Calculated properties

cubic Mg4Rh7P6 [Im-3m], DFT-r2SCAN optimised crystal structure by HSE06 + Boltzmann transport with a constant mean free path (remark: not checked against measurements) → transverse orbital magnetoresistance Δρ/ρ (averaged over three axes, with field times mean free path at 100 T nm) 0.72 %, transverse orbital magnetoresistance Δρ/ρ (averaged over three axes, with field times mean free path at 1000 T nm) 19 %, longitudinal orbital magnetoresistance Δρ/ρ (averaged over three axes, with field times mean free path at 100 T nm) 0.38 %, longitudinal orbital magnetoresistance Δρ/ρ (averaged over three axes, with field times mean free path at 1000 T nm) 8.5 %
pristine Ru(0001), inhibitor layer of phenylphosphonic acid (bound by PhPO3H2 → PC6H6O3* + ½ H2), 1.57 nm² of surface per supercell by rev-vdW-DF2//r2SCAN+rVV10 (remark: r2SCAN+rVV10 missed its lab check on layers' densities and losses) → saturation coverage (until sites run out or further molecules gain over 2.0 eV less than the first) 1.9 molecules per nm²
bare TiN(100), bis(ethylcyclopentadienyl)ruthenium adsorbed on a full inhibitor layer of 1,3-dimethylimidazol-2-ylidene (bound by IMe → C5H7N2* + ½ H2; 3.4 per nm²), less one molecule per cell,, 1.78 nm² cell by r2SCAN+rVV10 → shortest distance from the molecule's H to an inhibitor's C 2.49 Å, height of the precursor's Ru above the undisturbed layer's top heavy atom 1.2 Å, net Bader charge of the adsorbed molecule -0.03 e
amorphous In-Ga-O with In:Ga = 1:5, O atom (bonded to 4 Ga; 3.08 Å from the defect) at interstitial H (charge -1; as a hydroxyl; nearest metals Ga at 2.3 Å, Ga at 2.4 Å, In at 2.6 Å, Ga at 2.8 Å and Ga at 3.0 Å) by r²SCAN (remark: such values missed their lab check; a learned potential made the glass; metals trap two of the electrons, and in HSE06 such forms are almost never as stable as charge +1) → quadrupole coupling C_Q of ¹⁷O -4.19 MHz, field-gradient asymmetry η 0.36
ZnTe [F-43m], Frank partial of vacancy type, Burgers vector 1/3⟨111⟩, line along ⟨110⟩, fault plane (111), lowest core structure found, dipole array with cores 20 Å apart by r²SCAN (remark: not checked against measurements) → shortest Zn-Te bond (at the Zn core) 2.55 Å, longest Zn-Te bond (at the Zn core) 2.90 Å, shortest Zn-Zn bond (at the Zn core) 2.50 Å, longest Zn-Zn bond (at the Zn core) 2.53 Å
InMe3 adsorbed on hydroxylated bixbyite In2O3(111), with 3.4 bridging OH per nm², molecularly adsorbed at 0.56 per nm² by HSE06-D3//r2SCAN+rVV10 (remark: not checked against measurements; at best metastable, as a reacted form is lower in r2SCAN+rVV10) → adsorption energy (negative if bound) -1.59 eV
cubic cobalt disilicide [Fm-3m], freestanding 0.44-nm-thick (100)-oriented thin film, conduction along [011] at 300 K, 3 layers of atoms, each face ending in silicon by r²SCAN (remark: not checked against measurements) → ballistic conductance per width (Fermi level shifted by -0.2 eV) 7.85 G₀/nm, ballistic conductance per width (Fermi level shifted by -0.1 eV) 7.48 G₀/nm, ballistic conductance per width (Fermi level shifted by +0.1 eV) 8.00 G₀/nm, ballistic conductance per width (Fermi level shifted by +0.2 eV) 8.00 G₀/nm
tetragonal P42/nmc Hf0.5Zr0.5O2 with Ga substituting 12.5% of the cation sites and charge-compensating vacancies on 3.12% of the O sites, epitaxially strained to the (001) plane of the polar phase at 0% biaxial strain, in its own lowest-energy orientation, single Hf14Zr14Ga4O62 SQS by r2SCAN+rVV10 (remark: the tetragonal cell is distorted, and is tetragonal only on average) → mean Born effective charge of Ga 3.29 e, mean Born effective charge of Hf 5.17 e, mean Born effective charge of Zr 5.26 e, mean Born effective charge of O -2.57 e